| Crystal | Space group | Theory | Calculated bandgap [eV] |
|---|---|---|---|
| NaLa2TaO6 | P21/c | r2SCAN | 4.54 |
| Cu2InBS4 | I-4 | HSE06 | 2.46 |